First-principles data

According to RPBE//rev-vdW-DF2, IrO3 on Ir(100) (remark: the same calculation in rev-vdW-DF2 missed its lab check; some starts fell apart, so it may be short-lived) has an adsorption energy ΔE_ads (exothermic negative) of -2.46 eV and a formation energy referenced to solid Ir and gas-phase H2O and H2 of 3.52 eV.
According to rev-vdW-DF2, (CH3)2NNH2* on Cl-precovered Ru(0001), 5.9 Cl nm⁻² (1.02 nm² of surface per periodic cell) (remark: this method missed its lab check on clean surfaces) has an adsorption energy ΔE_ads (exothermic negative) of -1.41 eV and an adsorption energy penalty vs. the clean surface (positive = weaker binding) of 0.39 eV.